Computed values

At the r2SCAN level, a (3 1 -1) slab of monoclinic Tc2Th2C3 (space group C2/m) shows a work function Φ of 2.95 eV.
At the PBEsol level, the (102) surface of Y3ZnIn2 (space group P4/mmm) shows a work function Φ of 3.61 eV.
According to r2SCAN, a (1 1 0) slab of D022 titanium trialuminide (space group I4/mmm) has a work function Φ of 4.18 eV.
At the r2SCAN+rVV10 level, the (100) surface of CoNbTe2 (space group P21/c) shows a work function Φ of 4.50 eV.
According to r2SCAN, a (10-11) slab of hexagonal Fe3Nb4 (space group P6/mmm) has a work function Φ of 3.53 eV.
According to r2SCAN, a (0 0 1) slab of tetragonal Au3Fe (space group P4/mmm) has a work function Φ of 4.74 eV.
According to r2SCAN, the (110) surface of MgWRu2 (space group Fm-3m) has a work function Φ of 4.48 eV.
At the r2SCAN level, the (151) surface of Ti2ZnGa3 (space group Cmmm) shows a work function Φ of 4.21 eV.
At the r2SCAN+rVV10 level, the (100) surface of Nd3Ni2Al5 (space group P4/mbm) (no spin) shows a work function Φ of 3.39 eV.
At the r2SCAN level, the (11-3) surface of ErNiO3 (space group Pnma) shows a work function Φ of 5.95 eV.
At the r2SCAN level, a (1 1 0) slab of orthorhombic Pd5NaSi2 (space group Immm) shows a work function Φ of 4.15 eV.
At the r2SCAN level, the (171) surface of Ti2CuSi4 (space group Cmcm) shows a work function Φ of 4.54 eV.
According to r2SCAN, a (11-20) slab of rhombohedral Ti3MnSe6 (space group R-3) has a work function Φ of 5.09 eV.
According to r2SCAN, a (10-10) slab of hexagonal Ti2GeN (space group P6_3/mmc) has a work function Φ of 3.57 eV.
According to r2SCAN, a (2 1 0) slab of orthorhombic SnNiTm (space group Pnma) (spin-unpolarized) has a work function Φ of 3.75 eV.
According to r2SCAN, a (0 0 1) slab of tetragonal Pd5FeAs (space group P4/mmm) has a work function Φ of 5.12 eV.